According to DFT-LDA, Cs₂PbI₄ in C2/m has a calculated band gap of 2.33 eV.
At the HSEsol level, TaWV₂S₈ in Pmm2 (+1.6% (010) biaxial strain) shows a calculated band gap of 0.00 eV.